Formula  Symmetry  Case  Functional  Remark  Work function [eV]
Ca2LaY (110)  P4mm, tetragonal  film thickness 7.9 Å  r2SCAN+SOC  -  2.81
Mg2SeI2  -  substitutional chlorine impurity at the selenium site in a sheet, 1 out of 9  DFT-PBEsol  -  3.50
BaMnCoP2  I-4m2  (100) surface, 7.6 Å film  DFT-r2SCAN  doubtful  3.43
ordered HfS1.5Te0.5  -  neutral tellurium on the sulfur site (site 3 of 3) in a sheet, 36 atoms/cell  BEEF-vdW  doubtful  5.19
Zr3Rh2NiGa3  P-62m  (10-10) surface, 18.5 Å film  DFT-r2SCAN  -  3.80
Ca5Au4Ge  P4/mmm  (110) surface, 10.0 Å film  DFT-r2SCAN  -  2.92
Sc2RuSn  -  (110)-oriented slab, ca. 9 Å thick, in the ordered crystal's own setting  r2SCAN-L  -  3.91
L12 ZrPt3  Pm-3m  (111) surface, 6.9 Å film  r2SCAN+D3(BJ)  -  5.01
Mg2CuAl  -  (0001)-oriented slab, ca. 13 Å thick, in the ordered crystal's own setting  HISS  doubtful  2.78
Mg4La2PtAg (110)  Amm2, orthorhombic  film thickness 3.9 Å  vdW-DF2  -  2.34
AgBrCl  -  neutral Cl vacancy in a sheet, 36-atom cell  DFT-r2SCAN  doubtful  6.70
Sr2IrGa2 (010)  C2/m, monoclinic  film thickness 6.5 Å  DFT-r2SCAN  -  3.24
CuInSn (100)  P4/nmm, tetragonal  film thickness 11.2 Å  DFT (LDA)  -  4.50
Hf2Zr3C2N3  I4/mmm  (110) surface, 9.2 Å film  DFT-HSE06  -  2.46
Mg2ZrRh (100)  I4/mmm, tetragonal  film thickness 10.7 Å  DFT-HSE06  -  3.70
NiAu2In  -  (100)-oriented slab, ~8 Å thick ({110} of the parent tetragonal lattice), outermost In replaced by Sn  HSEsol  -  4.84